First-principles data

Task: estimate the GLLB-SC result for GeY2Sb2Te7 (P3m1, no. 156).
Answer: direction-averaged hole mass m_h (harmonic mean) 0.305 mₑ

Q: What does r2SCAN give for 14H-SiC (P3m1) (-1.6% uniaxial strain along [1-100])?
A: The direction-averaged hole mass m_h (harmonic mean) is 0.679 mₑ, the strain energy is 4.216 meV atom⁻¹ and the uniaxial stress (tension positive) is -8.123 GPa.
Experimentally, unstrained SiC (phase not stated) has a hole mass of 1 m_e.

Task: estimate the PBE result for Ge2SnTiO6 (P4/mmm, no. 123).
Answer: direction-averaged hole mass m_h (harmonic mean) 1.357 mₑ

Task: estimate the PBE result for Y6ScGaN8 (C2/m, no. 12) (uniaxial strain ∥ [001]: +1%).
Answer: direction-averaged hole mass m_h (harmonic mean) 0.414 mₑ, strain energy 0.939 meV atom⁻¹ and uniaxial stress (tension positive) 2.279 GPa

Task: estimate the LDA result for LiBiZr2Se6 (Pmm2, no. 25) (under an applied pressure of 2 GPa) (remark: doubtful: the gap is so narrow that the bands may be inverted).
Answer: direction-averaged hole mass m_h (harmonic mean) 0.583 mₑ

Q: What does PBE+D3(BJ) give for WMoSSe3 (P3m1, no. 156) (+2% strain along [11-20], no Poisson relaxation)?
A: The direction-averaged hole mass m_h (harmonic mean) is 0.795 mₑ, the strain energy is 4.563 meV atom⁻¹ and the uniaxial stress (tension positive) is 3.814 GPa.

Q: What does r2SCAN+D3(BJ) give for Al3P2As (P3m1, no. 156)?
A: The direction-averaged hole mass m_h (harmonic mean) is 0.337 mₑ, the Voigt–Reuss–Hill shear modulus is 49.49 GPa, the isotropic Young's modulus in the Voigt–Reuss–Hill (VRH) scheme is 125.0 GPa, the C11 is 163.6 GPa and the C12 is 55.09 GPa.

Task: estimate the PBE result for ordered PbSe0.5Te0.5 (Pm, no. 6) (under biaxial strain of -1.5% in the (010) plane).
Answer: direction-averaged hole mass m_h (harmonic mean) 0.123 mₑ and half-trace of the in-plane stress tensor (compression negative) -1.140 GPa

Task: estimate the PBE result for ZnSnO2 (P4mm, no. 99) (remark: doubtful).
Answer: direction-averaged hole mass m_h (harmonic mean) 1.022 mₑ

Task: estimate the LDA result for ordered Mg0.4Zn0.6O (I-4m2, no. 119) (uniaxial strain ∥ [001]: -0.75%).
Answer: direction-averaged hole mass m_h (harmonic mean) 0.859 mₑ

Task: estimate the PBEsol result for GeSi2O6 (C2) (on the lattice of ZrSi2O6) (remark: doubtful).
Answer: direction-averaged hole mass m_h (harmonic mean) 3.211 mₑ

Task: estimate the LDA result for Ta2Mo2O11 (R-3m, no. 166) (uniaxial strain ∥ [11-20]: +2.25%) (remark: doubtful).
Answer: direction-averaged hole mass m_h (harmonic mean) 2.165 mₑ

Q: What does PBEsol give for CsKTeCl6 (F-43m, no. 216) (uniaxial strain ∥ [110]: -1%) (remark: doubtful)?
A: The direction-averaged hole mass m_h (harmonic mean) is 2.232 mₑ.

Q: What does WC give for Na2PdC2 (P-3m1, no. 164) (under biaxial strain of +1.2% in the (0001) plane) (remark: doubtful)?
A: The direction-averaged hole mass m_h (harmonic mean) is 0.749 mₑ.

Task: estimate the r2SCAN result for SrGa2TiO6 (R32, no. 155) (remark: doubtful).
Answer: direction-averaged hole mass m_h (harmonic mean) 1.973 mₑ

Task: estimate the r2SCAN result for YGaAl2N4 (P-42m, no. 111).
Answer: direction-averaged hole mass m_h (harmonic mean) 1.481 mₑ

Task: estimate the PBEsol result for ScInSiGeO7 (P1, no. 1) (under biaxial strain of -1.2% in the (001) plane).
Answer: direction-averaged hole mass m_h (harmonic mean) 1.937 mₑ, strain energy 2.370 meV atom⁻¹ and half-trace of the in-plane stress tensor (compression negative) -2.566 GPa

Q: What does PBE give for InGaAl3As5 (R3m)?
A: The direction-averaged hole mass m_h (harmonic mean) is 0.137 mₑ.

Task: estimate the PBEsol result for ScAlGaN3 (Cm, no. 8) (remark: doubtful).
Answer: direction-averaged hole mass m_h (harmonic mean) 2.409 mₑ

Q: What does r2SCAN give for Li3ScF2Cl4 (I4/mmm)?
A: The direction-averaged hole mass m_h (harmonic mean) is 2.588 mₑ.

Q: What does PBE give for a sheet of W2SSe3?
A: The direction-averaged hole mass m_h (harmonic mean) is 0.449 mₑ.

Q: What does r2SCAN give for Sc3Si2N3O4 (I-4m2, no. 119) (remark: doubtful)?
A: The direction-averaged hole mass m_h (harmonic mean) is 1.101 mₑ.

Q: What does PBEsol give for InSc5Al2N8 (I-4m2, no. 119)?
A: The direction-averaged hole mass m_h (harmonic mean) is 2.248 mₑ.

Q: What does SCAN give for La4Zr3O12 (R-3) (-0.5% biaxial strain in the (0001) plane)?
A: The direction-averaged hole mass m_h (harmonic mean) is 1.201 mₑ.